Calculated properties

Q: What does r2SCAN + T-matrix and Boltzmann transport give for a Sb-on-Zn substitution (Sb(Zn)) in rhombohedral ZnInGaO4 in #160 (ordered host, 1×10²⁰ defects per cm³ in charge state +1, at 300 K, within the RTA, excluding free-carrier scattering) (remark: this method missed its lab check on dopants that give free carriers; the defect's scattering is probably a little low; the real, disordered material conducts heat much less well)?
A: The phonon mean free path (MFP) at which cumulative κ reaches 50% of the total is 34 nm.